{"formula": "LiCaAlF6", "sg": "P-31c", "xc": "DFT (PBE)", "length of lattice vector a [Å]": 5.072, "cell parameter along the c axis [Å]": 9.759, "density [g cm⁻³]": 2.871, "average distance from each atom to its closest neighbor [Å]": 1.907, "smallest first-neighbour distance of fluorine [Å]": 1.832, "distance from fluorine to the furthest atom in its first coordination sphere [Å]": 2.034, "experiment": "a = 5.02, c = 9.67 Å (colquiriite), density = 2.99 g/cm³ (trigonal, 300 K)"}
{"formula": "In4PAs3", "sg": "Amm2, no. 38", "xc": "DFT (PBEsol)", "length of lattice vector a [Å]": 4.269, "b-axis length [Å]": 8.541, "cell parameter along the c axis [Å]": 12.06, "density [g cm⁻³]": 5.401, "average distance from each atom to its closest neighbor [Å]": 2.594}
{"formula": "Sc2O2Se", "sg": "I4/mmm, no. 139", "xc": "DFT (PBEsol)", "length of lattice vector a [Å]": 3.584, "cell parameter along the c axis [Å]": 11.22, "density [g cm⁻³]": 4.630, "average distance from each atom to its closest neighbor [Å]": 2.267, "smallest first-neighbour distance of scandium [Å]": 2.058, "distance from scandium to the furthest atom in its first coordination sphere [Å]": 2.058}
{"formula": "Pt10AuAlP2", "sg": "Pmmm, no. 47", "case": "ε_biax = +1.5% in the (001) plane", "xc": "DFT (PBE)", "length of lattice vector a [Å]": 3.969, "b-axis length [Å]": 7.195, "cell parameter along the c axis [Å]": 7.737, "density [g cm⁻³]": 16.81, "average distance from each atom to its closest neighbor [Å]": 2.517, "smallest first-neighbour distance of gold [Å]": 2.886}
{"formula": "GeSi2", "sg": "Cm, no. 8", "case": "ε_biax = +0.75% in the (001) plane", "xc": "DFT (PBEsol)", "length of lattice vector a [Å]": 20.29, "b-axis length [Å]": 3.932, "cell parameter along the c axis [Å]": 6.733, "density [g cm⁻³]": 3.365, "average distance from each atom to its closest neighbor [Å]": 2.379, "smallest first-neighbour distance of germanium [Å]": 2.398}
{"formula": "Ta4NbVN6", "sg": "P-6", "xc": "DFT (r2SCAN)", "length of lattice vector a [Å]": 5.174, "cell parameter along the c axis [Å]": 5.747, "density [g cm⁻³]": 11.86, "average distance from each atom to its closest neighbor [Å]": 2.068, "smallest first-neighbour distance of vanadium [Å]": 2.127, "distance from vanadium to the furthest atom in its first coordination sphere [Å]": 2.127}
{"formula": "Ti4MoN5", "sg": "R-3m", "case": "+1% biaxial strain in the (0001) plane", "xc": "DFT (PBE)", "length of lattice vector a [Å]": 3.026, "cell parameter along the c axis [Å]": 37.10, "density [g cm⁻³]": 6.051, "average distance from each atom to its closest neighbor [Å]": 2.132, "smallest first-neighbour distance of titanium [Å]": 2.117, "distance from titanium to the furthest atom in its first coordination sphere [Å]": 2.136}
{"formula": "Mg3FeCoO6", "sg": "R-3c, no. 167", "xc": "PBE+U", "length of lattice vector a [Å]": 8.767, "cell parameter along the c axis [Å]": 9.971}
{"formula": "KLaSn2O6", "sg": "P4/mmm, no. 123", "case": "under 7.5 GPa", "xc": "DFT (PBE)", "length of lattice vector a [Å]": 4.029, "cell parameter along the c axis [Å]": 8.141, "density [g cm⁻³]": 6.428, "average distance from each atom to its closest neighbor [Å]": 2.174, "smallest first-neighbour distance of oxygen [Å]": 1.996, "distance from oxygen to the furthest atom in its first coordination sphere [Å]": 2.074}
{"formula": "AlInGa2Zn2O8", "sg": "Pm, no. 6", "case": "uniaxial strain ∥ [100]: -0.5%", "xc": "DFT (PBEsol)", "length of lattice vector a [Å]": 5.574, "b-axis length [Å]": 3.217, "cell parameter along the c axis [Å]": 8.738, "density [g cm⁻³]": 5.849, "average distance from each atom to its closest neighbor [Å]": 1.938, "smallest first-neighbour distance of oxygen [Å]": 1.849}
{"formula": "ScNbO4", "sg": "Cmmm, no. 65", "case": "ε_biax = +2.4% in the (010) plane", "xc": "DFT (PBE)", "length of lattice vector a [Å]": 6.854, "b-axis length [Å]": 6.828, "cell parameter along the c axis [Å]": 3.204, "density [g cm⁻³]": 4.471, "average distance from each atom to its closest neighbor [Å]": 2.035, "smallest first-neighbour distance of niobium [Å]": 1.992}
{"formula": "CoCu", "sg": "P3m1, no. 156", "case": "ε_biax = +1% in the (0001) plane", "xc": "DFT (PBE)", "length of lattice vector a [Å]": 2.535, "cell parameter along the c axis [Å]": 16.76, "density [g cm⁻³]": 8.718, "average distance from each atom to its closest neighbor [Å]": 2.508, "smallest first-neighbour distance of copper [Å]": 2.535, "distance from copper to the furthest atom in its first coordination sphere [Å]": 2.589}
{"formula": "LaSi6", "sg": "Cmcm, no. 63", "xc": "DFT-LDA", "remark": "doubtful", "length of lattice vector a [Å]": 4.473, "b-axis length [Å]": 10.10}
{"formula": "ZrS2", "sg": "P21/c, no. 14", "xc": "DFT (PBEsol)", "length of lattice vector a [Å]": 6.044, "b-axis length [Å]": 6.346, "cell parameter along the c axis [Å]": 6.299, "density [g cm⁻³]": 4.327, "average distance from each atom to its closest neighbor [Å]": 2.521, "cell angle beta (conventional cell) [degrees]": 99.29, "experiment": "ZrS2 (phase not stated): density = 3.87 g/cm³ (hexagonal)"}
{"formula": "Rb2PdF6", "sg": "Fm-3m, no. 225", "xc": "DFT (PBEsol)", "length of lattice vector a [Å]": 8.559, "density [g cm⁻³]": 4.146, "average distance from each atom to its closest neighbor [Å]": 2.172, "experiment": "a = 8.57 Å (cubic, X-ray powder diffraction)"}
{"formula": "La2CoNi7Zn2", "sg": "P-6m2", "xc": "DFT (PBEsol)", "length of lattice vector a [Å]": 5.037, "cell parameter along the c axis [Å]": 7.782, "density [g cm⁻³]": 8.531, "average distance from each atom to its closest neighbor [Å]": 2.497, "smallest first-neighbour distance of zinc [Å]": 2.437, "distance from zinc to the furthest atom in its first coordination sphere [Å]": 2.453}